Computed values

Within rigid-ion Morse (force field), monoclinic SnSi3O8 (space group C2) (-3.6% biaxial strain in the (001) plane) is found to have a strain energy E_s of 4.584 meV atom⁻¹ and a direction-averaged in-plane stress σ_ip (positive for tension) of -1.524 GPa.
trigonal GeSi3C4 (space group P3m1) (+0.75% biaxial strain in the (0001) plane) was studied in HSE06@PBE, where its calculated band gap equals 2.94 eV.
orthorhombic WTiO4 (space group Cmmm) (+1.5% biaxial strain in the (001) plane, other dimensions held) was studied in DFT (PBEsol), where its mean NN distance equals 1.996 angstrom, its d_min(Ti–first shell) equals 1.982 angstrom and its longest center-to-vertex distance in the Ti coordination polyhedron equals 2.032 angstrom.
Within AM05, pyrochlore Pb2Ta2O7 (space group Fd-3m) (at 6 GPa) is found to have a m_h* (harmonic average over directions) of 1.798 m₀.
hexagonal VPtSi (space group P-62m) was studied in vdW-DF-C09 (remark: not the ground state), where its N(E) within ~0.2 eV of E_F equals 0.653 states/eV per atom, its spin polarization near the Fermi level equals 18.74 % and its largest atomic spin magnetic moment equals 1.067 μB.
hexagonal TaNb2C3 (space group P-6m2) was studied in DFT (PBEsol), where its volume equals 12.9 Å^3/atom.
orthorhombic MnFe4Co2 (space group Fmm2) (+1.6% biaxial strain in the (001) plane) was studied in DFT (PBE), where its a equals 2.862 angstrom, its b lattice parameter equals 4.090 angstrom, its c lattice constant equals 27.80 angstrom, its D_calc equals 8.087 g/cm3, its mean NN distance equals 2.443 angstrom and its d_min(Fe–first shell) equals 2.432 angstrom.
rhombohedral In2PAs (space group R3m) was studied in DFT (PBEsol) (remark: doubtful: the gap is so narrow that the bands may be crossed or inverted), where its calculated minimum vertical band gap equals 0.043 eV.
Hf5Co4Ni (space group P4/mmm) (+2% biaxial strain in the (001) plane) was studied in DFT (PBEsol), where its a equals 3.176 angstrom, its c lattice constant equals 15.20 angstrom, its D_calc equals 12.85 g/cm3, its mean NN distance equals 2.706 angstrom, its d_min(Co–first shell) equals 2.695 angstrom and its longest center-to-vertex distance in the Co coordination polyhedron equals 2.722 angstrom.
orthorhombic AgSbAsI (space group Pmc21) was studied in DFT (PBEsol), where its formation energy per atom equals 0.18 eV per atom.
Within MACE-MPA-0 (machine-learned potential), TiTaVSi6 (space group P2) (-2% biaxial strain in the (001) plane) is found to have a volume of 13.4 Å^3/atom.
Within DFT (PBEsol), tetragonal BaAl4 (space group I4/mmm) (+1.5% uniaxial strain along [001], other dimensions held) is found to have a N(E) within ~0.2 eV of E_F of 0.272 states/eV per atom, a strain energy E_s of 1.729 meV atom⁻¹ and a uniaxial stress (tension positive) of 1.639 GPa.
Within PET-OMat-S (machine-learned potential), rhombohedral Ag6SiWO8 (space group R3) is found to have a lowest zone-center optical phonon frequency (negative if imaginary) of 40.73 cm-1.
Within PET-OMat-S (machine-learned potential), hexagonal Tl5AgSe3 (space group P-62m) is found to have a lowest zone-center optical phonon frequency (negative if imaginary) of -45.86 cm-1.
Within HSE06 hybrid DFT, AlBiO3 (space group R-3) is found to have a calculated band gap of 4.02 eV.
Within PET-MAD-S 1.6 (machine-learned potential), orthorhombic Li3Ag2F5 (space group Immm) is found to have a volume of 10.6 Å^3/atom.
Within HSE06@PBE, tetragonal Ba2ZrHfO6 (space group P4/mmm) is found to have a calculated minimum vertical band gap of 5.343 eV.
Within DFT (PBEsol), monoclinic MnFePd3Co3 (space group P2/m) (+4.5% biaxial strain in the (010) plane) is found to have an a of 5.463 angstrom, a b lattice parameter of 3.453 angstrom, a c lattice constant of 5.487 angstrom, a D_calc of 9.738 g/cm3, a mean NN distance of 2.563 angstrom and a d_min(Fe–first shell) of 2.570 angstrom.
Within DFT-LDA, tetragonal Ti3VO8 (space group P-4m2) (-3% uniaxial strain along [001]) is found to have a largest atomic spin magnetic moment of 0.978 μB.
monoclinic AlNbO4 (space group C2/m) (+5.4% shear strain between [001] and [010]) was studied in DFT (PBEsol) (remark: doubtful), where its m_h* (harmonic average over directions) equals 2.737 m₀.
Within DFT (PBEsol), CsCl-type GdCd (space group Pm-3m) (on the lattice of CaCd) (remark: doubtful) is found to have a N(E) within ~0.2 eV of E_F of 1.227 states/eV per atom and a spin polarization near the Fermi level of 2.09 %.
monoclinic Fe7Ni (space group C2/m) (+1% biaxial strain in the (001) plane) was studied in DFT (PBE), where its net magnetic moment μ equals 2.09 μB per atom.
triclinic Sn3Ge3Si6N16 (space group P1) (-2.25% biaxial strain in the (010) plane) was studied in DFT (PBEsol), where its average electron effective mass equals 0.35 m₀.
In the lab, unstrained AgBr (phase not stated) shows a smallest direct gap of 4.44 eV (4.2 K, exciton peak plus binding energy, optical absorption). AgBr (space group Fm-3m) (on the lattice of AgCl) was studied in GLLB-SC, where its calculated minimum vertical band gap equals 3.604 eV.
Within PET-MAD-S 1.6 (machine-learned potential), hexagonal LaAgZn (space group P-6m2) (+1% uniaxial strain along [11-20]) is found to have a volume of 23.5 Å^3/atom.
omega-phase Ti was studied in DFT (PBEsol), where its N(E) within ~0.2 eV of E_F equals 0.967 states/eV per atom, its average Fermi velocity equals 2.310 10⁵ m/s and its energy with respect to the hexagonal close-packed structure equals -13.53 meV atom⁻¹.
Within DFT (PBEsol), alpha-TiPt (on the lattice of MoPt) is found to have a mean NN distance of 2.677 angstrom and an average of the 12 shortest interatomic distances from the Ti site of 2.770 angstrom.
Within PBE+D3(BJ), rhombohedral SnSb2O4 (space group R-3m) (at 0.5 GPa) is found to have a volume of 15.8 Å^3/atom.
Within DFT (PBE), CaF2-type CoSi2 (-2.25% biaxial strain in the (110) plane, other dimensions held) is found to have a N(E) within ~0.2 eV of E_F of 0.324 states/eV per atom and an average Fermi velocity of 7.685 10⁵ m/s.
monoclinic NaAg2MnF6 (space group P21/c) was studied in PBE+U, where its calculated band gap on the k-point mesh, which may exceed the true gap (0 if below 0.1 eV) equals 1.32 eV.
hexagonal WP (space group P-6m2) was studied in PW91, where its N(E) within ~0.2 eV of E_F equals 0.398 states/eV per atom and its average Fermi velocity equals 6.606 10⁵ m/s.
Within LDA (VWN), monoclinic CrBr2 (space group C2/m) (at 1.5 GPa) (remark: not the ground state) is found to have a largest atomic spin magnetic moment of 3.534 μB.